crystal & symmetry & system & theory & remark & result \\
\hline
YCo2Si2 & I4/mmm, no. 139 & (100) face, 7.7 Å film & r2SCAN & - & mean distance to the nearest neighbour 2.360 Å; distance between the film's outermost nuclei 6.032 Å; shortest distance between two atoms 2.194 Å \\
BaCaLaN2 & P2/m, no. 10 & - & rVV10 & - & density of states within about 0.4 eV of the Fermi level 0.307 states/eV per atom \\
Zr2Ge3SiN8 & Imm2 & neutral Ge vacancy (4-fold site), 28-atom cell & HSE06 & doubtful: the cell, or its vacuum, may be too small for this result & theoretical widest gap near the Fermi level 1.413 eV; theoretical gap between filled and empty levels 0.000 eV \\
Ga8N5P3 & P3m1, no. 156 & - & r2SCAN & - & lattice constant a 3.432 Å; lattice constant c 22.56 Å \\
Sc2CuAl & P4/mmm, no. 123 & - & PBEsol & - & elastic constant C33 116.9 GPa; elastic constant C44 73.45 GPa; Poisson's ratio (Hill average) 0.271 \\
TiNbMo2Al12 & I4/mmm & neutral Mo vacancy, 32-atom cell & WC & - & density of states within about 0.4 eV of the Fermi level 0.306 states/eV per atom \\
monoclinic indium tantalate & - & Ir replacing Ta (Ir_Ta), 1 in 4 & LDA & - & net spin moment of the cell 2 μB; largest spin moment on one atom 1.021 μB \\
ScCoSn4 & Fmmm, no. 69 & neutral H at an interstitial site (H_i), 24-atom cell & HSE06 & - & density of states within about 0.4 eV of the Fermi level 0.358 states/eV per atom \\
NiV2S4 & C2/m, no. 12 & (010) face, 7.9 Å film & HSE06 & - & work function 5.23 eV \\
VNi2Al & Fm-3m, no. 225 & Zn replacing Al (Zn_Al), 1 in 8 & MACE-MPA-0 (machine-learned potential) & - & substitution energy 0.83 eV \\
WIr2Al & P4/mmm & - & r2SCAN+D3(BJ)-ATM & - & volume 14.1 Å³/atom \\
Cd3Zn4Te7 & P1, no. 1 & - & HSE06 & - & theoretical widest gap near the Fermi level 1.797 eV; theoretical gap between filled and empty levels 1.797 eV \\
Bi3InTe6 & Cmc21, no. 36 & - & SCAN+rVV10 & doubtful: the gap is so narrow that the bands may be inverted & mean electron effective mass 0.12 m_e \\
BaSrTe2 & R-3m & neutral Ba interstitial, 28-atom cell, from the pure elements & r2SCAN+rVV10 & doubtful & formation energy 2.54 eV \\
La6As3TeSe2 & P-1, no. 2 & neutral La vacancy (V_La) (next to 3 As, 1 Se and 2 Te), 36-atom cell & r2SCAN & - & mean outward shift of the defect site's first shell of neighbours 0.025 Å; largest shift of a host atom 0.130 Å \\
CoCuAl3 & R3m, no. 160 & - & PBEsol+DMFT & - & largest lasting moment of a d shell in the paramagnet 0.419 μB; largest instantaneous moment of a d shell 1.452 μB \\